Computed values

O-precovered Ru(0001) slab (5.0 O atoms/nm²) with adsorbed Ru(acac)3, 1.59 nm² cell, acac: acetylacetonate | rev-vdW-DF2 | shortest bond from adsorbate H to surface Ru 1.90 Å | shortest bond from adsorbate C to surface Ru 2.17 Å | shortest bond from adsorbate O to surface Ru 2.01 Å | longest C-H bond length within the adsorbate 1.16 Å | longest C-C bond length within the adsorbate 1.52 Å | longest Ru-O bond length within the adsorbate 2.09 Å
gallium(III) arsenide (F$\bar{4}$3m), ordered alloy formed by replacing 1 out of every 8 Ga atoms with Al, F$\bar{4}$3m Ga$_7$AlAs$_8$ cell, zero net charge, [111] tensile loading, transverse and shear stresses relaxed | RPBE (remark: not checked against measurements; earlier instabilities weren't tested) | ideal tensile strength (first peak of the true stress) 9.79 GPa | engineering tensile strain at the peak stress 14.2 % | change in the ideal tensile strength from the pure host's 2.3 %